First-principles data

Task: estimate the GW (G0W0@r2SCAN) result for ordered W0.5Mo0.5Se0.75Te1.25 (Cm, no. 8) (at 2 GPa).
Answer: calculated energy band gap 1.04 eV